Simulation summary

Cd14SnTe16 in Cm, anion: Te by r2SCAN+rVV10 -> hydrolysis reaction energy ΔE for H₂Te generation 0.77 eV per H₂O
hexagonal AlGaTe₂ in P6₃mc, anion: Te by optB86b-vdW -> hydrolysis reaction energy ΔE for H₂Te generation -1.12 eV per H₂O